Calculated properties

We ran DFT-r2SCAN on an ordered alloy with lead at a site fraction x = 1/16 on the copper sublattice of copper (Fm-3m) (neutral Cu₁₅Pb cell with Im-3m symmetry, [110] tension, lateral contraction and shears free to relax) and found that its [001] lateral strain at a longitudinal tensile strain of 1% is -0.9 %, its [001] lateral strain at a longitudinal tensile strain of 2.5% is -2.2 %, its [001] lateral strain at a longitudinal tensile strain of 5% is -4.6 %, its [001] lateral strain at a longitudinal tensile strain of 6.2% is -6.0 %, its [001] lateral strain at a longitudinal tensile strain of 6.8% is -6.6 % and its [001] lateral strain at a longitudinal tensile strain of 7.5% is -7.4 %.
When the bound Cl–vacancy pair, with the vacancy on the Ni site, in trigonal Al3 Ni2 (P-3m1) (Cl neighboring 4 Al, incl. Ni vacancy formation, μ_Cl from Cl₂(g), μ_Ni from pure Ni) is calculated with DFT-r2SCAN (remark: not checked against measurements), the solution energy E_sol excluding zero-point energy is 2.64 eV and the solution energy E_sol including zero-point energy is 2.66 eV.
We ran rev-vdW-DF2 on H2 adsorbed on Ru(10-15) precovered with 2.4 PhEt per nm² (1.69 nm² cell, PhEt: ethylbenzene) (remark: an adsorbed state may be short-lived; it may split as it lands) and found that its H–H bond length in the adsorbate is 0.75 Å.
We ran r²SCAN+rVV10 on an interstitial Cl atom (Clᵢ) in orthorhombic As1 Ge1 Se1 (Pnna) (remark: the spin is unsure; a lower state may be missing) and found that its no. of unpaired electrons for defect charge +1 is 0.0, its no. of unpaired electrons for defect charge 0 is 1, its no. of unpaired electrons for defect charge -1 is 0.0 and its no. of unpaired electrons for defect charge -3 is 0.0.
When gas-phase ligand exchange between RuOF₄ and GeH₄ to form RuH(O)F₃ and GeH₃F is calculated with ωB97X-D3(BJ) (remark: a species has a lower, rearranged form), the reaction entropy change ΔS at 298 K and a pressure of 1 bar is 30.3 J/(mol K) and the vibrational zero-point term in Δ_rH is 3.4 kJ/mol.
When W on Al's site in wurtzite AlN (P63mc) (charge -1, spin 2, about Cs symmetry, nucleus: W with 4 N at 2.03 to 2.17 Å, part of the defect and with the most spin) is calculated with r²SCAN on HSE06 geometries (remark: sensitive to the k-mesh), the net spin within the atom's Voronoi cell is 2.433 electrons.
When the band of the bend of SiH bonded to three Si (8 modes per cell) at the reacting site before the step Si-H* + Hf(OMe)4 → Si-Hf(OMe)3* + MeOH on hydrogen-terminated silicon (100)-(2×1) with one hydrogen atom at each end of every dimer (1.2 nm² supercell) is calculated with r²SCAN+rVV10, the lowest harmonic frequency in the band is 600 cm⁻¹ and the harmonic frequency ω of the band's highest-frequency mode is 635 cm⁻¹.
When GaMe3 adsorbed on 4H-SiC(000-1), with one H on each top C atom (adsorbed as the whole molecule, 1.02 per square nanometre) is calculated with RPBE-D3//r²SCAN+rVV10 (remark: not checked against measurements), the adsorption energy (negative if bound) is -0.52 eV.
When the aqueous oxidation of the Si-Ge bond of Si(GeH3)3-GeH3 (a cluster model of SiGe) by H2O2 with NH3 (3 further explicit waters, etchant at 1 mol/L, its parts already together, multistep oxidation) is calculated with r²SCAN-D4/SMD//B3LYP-D4 (remark: this method missed its lab check), the G_rel of the reactant complex (RC) at 25 °C, with the infinitely separated reactants set to zero is 28.9 kJ/mol, the ΔG‡(TS1) vs. separated reactants (Si–O formation, 25 °C) is 62.0 kJ/mol, the ΔG(separated reactants → intermediate adduct) at 25 °C is 54.1 kJ/mol, the ΔG(isolated reactants → TS2) at 25 °C (Ge-O forms while Si-Ge and O-O break in TS2) is 60.3 kJ/mol and the free energy of the product complex with respect to the isolated reactants at 25 °C is -371.5 kJ/mol.
We ran r²SCAN with HSE06 band edges on Ga on the Zn site (GaZn) in zinc-blende ZnS (F-43m) (using elemental reference phases for the atomic chemical potentials) (remark: not checked against measurements) and found that its defect formation energy at mid-gap is 0.47 eV and its equilibrium charge state for a mid-gap Fermi level is 1 e.
We ran DFT-r2SCAN on Al-vacancy-assisted migration of Al-site Fe in theta-aluminum oxide (C2/m) (path: the lowest for long-range travel along one line, charge -3) (remark: a rival form or path lies close; the supercell may bias an open shell's anisotropy; not checked against measurements) and found that its E_m(ΔV/V_0 = -1.5%, hydrostatic strain) is 2.490 eV, its E_m(ΔV/V_0 = +1.5%, hydrostatic strain) is 2.582 eV, its E_m at -2% biaxial (001) in-plane strain is 2.527 eV, its E_m at +2% biaxial (001) in-plane strain is 2.522 eV, its migration energy at -1% strain under uniaxial stress along [100] is 2.543 eV and its migration energy at +1% strain under uniaxial stress along [100] is 2.540 eV.
We ran HISS on C on Si's site near the interface of nitrided SiO2 on the polar faces of 4H-SiC (1.1 Å into the 4H-SiC from interface 2, the C face, (000-1), of 4H-SiC against nitrided SiO2, at a site bonded to 2 C + 2 N) (remark: one site in one model; one charge is only metastable; its depth differs with its charge; the same calculation in HSE06 missed its lab check) and found that its Fermi level above the 4H-SiC VBM at which charge states -2 and -4 have equal formation energy is 4.40 eV and its Fermi level above the 4H-SiC VBM at which charge states -3 and -4 have equal formation energy is 4.37 eV.
When a defect pair of Cd on the Ga site and S on the N site (CdGa–SN) in wurtzite gallium(III) nitride (charge +1, spin 1/2, about C1 symmetry, nucleus: Ga with 4 N at 1.92 to 1.96 Å, 5.21 Å from the atom with the most spin) is calculated with DFT-HSE06 (remark: the isotropic part lacks core polarization), the ⁶⁹Ga isotropic hyperfine coupling is -27.0 MHz and the ⁶⁹Ga anisotropic hyperfine parameter b (A∥ = a + 2b) is 2.90 MHz.
When the intermediate in H₃O⁺-mediated acid hydrolysis of the Si-O bond of SiH₂(GeH₃)-OH, a SiGe cluster model, in aqueous solution (3 further explicit waters, etchant at 1 mol/L, associative path; at this point: adduct) is calculated with ωB97M-V/SMD//B3LYP-D4, the Wiberg bond index of the Si–O bond to the leaving group is 0.52, the charge of the central Si in Knizia's intrinsic atomic orbital scheme is 0.84 e and the IAO charge on the leaving O is -0.73 e.
We ran PBEsol on HSE06 geometries on Ga on Zr's site in monoclinic ZrO2 (P21/c) (charge +1, spin 1, about C1 symmetry, nucleus: Ga with 5 O at 1.89 to 2.13 Å, part of the defect, 2.13 Å from the atom with the most spin) (remark: a lower, rearranged state exists; the isotropic part lacks core polarization) and found that its ⁶⁹Ga isotropic hyperfine coupling is -40.9 MHz and its ⁶⁹Ga anisotropic hyperfine parameter b (A∥ = a + 2b) is 0.57 MHz.
When the reaction O-H* + O-WCl5* → (O)2WCl4* + HCl (later ligand exchange; following O-H* + WCl6 → O-WCl5* + HCl; the grafted W is bonded to one O of the surface) on amorphous SiO₂ surface with an OH density of 4.1 nm⁻² (surface cell area 1.45 nm²) is calculated with ωB97M-V//r²SCAN+rVV10 (remark: not checked against measurements; may be largely strain; one patch of a glass that a learned potential made), the reaction energy including product desorption is 0.69 eV, the E_rxn, adsorbed final state, no desorption is 0.40 eV and the desorption energy of the gas-phase product is 0.29 eV.
When the loss of one H atom from adsorbed HCOOH to the Mo(110) surface, leaving COOH* and H*, at a CO precoverage of 7.1 per nm² (1.12 nm² surface supercell) is calculated with harmonic transition-state theory on r²SCAN+rVV10//rev-vdW-DF2 (remark: the same calculation in rev-vdW-DF2 missed its lab check on clean surfaces' barriers; the barrier may be too high, as the path starts above the reactants' lowest state), the log10(k_f/s⁻¹) at 200 °C is 8.1, the log10(k_f/s⁻¹) at 300 °C is 9.0, the log10(k_f/s⁻¹) at 400 °C is 9.7 and the log10 k_b (s⁻¹ per site, unit coverages) at 300 °C is 4.3.
We ran DFT-r2SCAN on a Ga atom (neighbours O at 1.90, 1.92, 1.97 and 2.07 Å; nearest metal In at 3.11 Å; 1.79 Å from the defect) with the most spin in its sphere at an O vacancy (charge +1; the missing O was bonded to 3 Ga; nearest metals Ga at 1.8 Å, Ga at 2.1 Å, Ga at 3.0 Å, Zn at 3.1 Å and Ga at 3.5 Å) in amorphous In-Ga-Zn oxide (In:Ga:Zn = 1:4:1) (remark: not checked against measurements; a learned potential made the glass; this method's Ga and In couplings were 30 to 70% too small in two measured radicals; the isotropic part lacks core polarization; this form is never the stable one in HSE06) and found that its ⁶⁹Ga isotropic hyperfine coupling constant is 2427 MHz, its principal hyperfine parameter A_ii(⁶⁹Ga), smallest by absolute value is 2362 MHz, its intermediate-magnitude principal value of the ⁶⁹Ga hyperfine tensor is 2363 MHz and its ⁶⁹Ga hyperfine principal value (largest in magnitude) is 2556 MHz.
We ran binary-encounter-Bethe (BEB) theory on G0W0 levels//ωB97X-D3(BJ) on gaseous Ir(EtCp)2 (name: bis(ethylcyclopentadienyl)iridium) (remark: not checked against measurements) and found that its total electron ionization cross section at 50 eV is 44.8 Å², its total electron ionization cross section at 70 eV is 46.4 Å², its total electron ionization cross section at 100 eV is 44.5 Å², its total electron ionization cross section at 200 eV is 34.7 Å², its total electron ionization cross section at 500 eV is 20.1 Å² and its total electron ionization cross section at 1000 eV is 12.1 Å².
We ran DFT-r2SCAN on a Ga atom (bonded to 4 O; 3.60 Å from the defect) at interstitial H (charge +1; as a hydroxyl; nearest metals In at 2.6 Å, Zn at 2.7 Å, In at 2.7 Å, Ga at 2.7 Å and In at 3.0 Å) in amorphous In-Ga-Zn-O (In:Ga:Zn = 2:1:2) (remark: such values missed their lab check; a learned potential made the glass) and found that its quadrupole interaction constant C_Q of the ⁷¹Ga nucleus is 26.0 MHz and its η (EFG) is 0.15.
When the 11 non-hydroxyl O atoms (those within 4 Å of the defect) at interstitial H (charge +1; as a hydroxyl; nearest metals Ga at 2.4 Å, Zn at 2.5 Å, Ga at 2.5 Å, Ga at 2.6 Å and Zn at 3.3 Å) in amorphous Ga-Zn oxide (Ga:Zn = 2:1) is calculated with DFT-r2SCAN (remark: not checked against measurements; a learned potential made the glass; without the cell's charged background, about 0.2 eV higher per unit of positive charge), the mean initial-state ΔE_B(O 1s) relative to the same atoms with no defect is 0.20 eV.
When an MFM capacitor at 0 V (ferroelectric: Pca21 Hf₀.₅Zr₀.₅O₂ (111), both electrodes: Pt (111)) (6 cation planes thick, ordered alloy, fcc Pt strained to fit the film, abrupt single-domain model, polarization counted from cubic fluorite, with 1 O removed for each outermost cation at its top interface, polarized away from the top interface) is calculated with PBEsol on r²SCAN+rVV10 geometries (remark: the same calculation in HSE06 missed its lab check), the electron SBH at the interface on the tail side of the polarization vector is 1.41 eV, the Φ_n (P pointing toward the interface) is 2.08 eV, the hole barrier Φ_h at the interface with negative bound polarization charge is 2.64 eV and the hole barrier height for polarization directed toward the interface is 1.98 eV.
When the reaction N-SiH(NMe2)2* + NH2 → N-SiH(NH2)(NMe2)* + NMe2 (ligand's substitution by a radical; following N-H* + SiH(NMe2)3 → N-SiH(NMe2)2* + HNMe2; the grafted Si is bonded to one NH of the surface) on β-Si3N4(0001) with 6.0 NH2 and 6.0 NH per nm² (1.50 nm² cell) is calculated with rev-vdW-DF2//r²SCAN+rVV10 (remark: not checked against measurements), the reaction energy ΔE, separated reactants → separated products is -0.63 eV, the energy of the adsorbed products relative to the separated reactants, before desorption is -1.02 eV and the desorption energy of the gas-phase product is 0.39 eV.
We ran DFT-r2SCAN on cleavage along the (111) plane of cubic gallium(III) arsenide (F-43m) (fracture surfaces ending in Ga and As layers respectively, originally 2.46 Å apart) and found that its decohesion stress at 0.15 Å opening without atomic relaxation is 9.26 GPa, its decohesion stress at 0.3 Å opening without atomic relaxation is 14.3 GPa, its decohesion stress at 0.45 Å opening without atomic relaxation is 16.5 GPa, its decohesion stress at 0.6 Å opening without atomic relaxation is 17.0 GPa, its decohesion stress at 0.8 Å opening without atomic relaxation is 16.5 GPa and its decohesion stress at 1.05 Å opening without atomic relaxation is 14.7 GPa.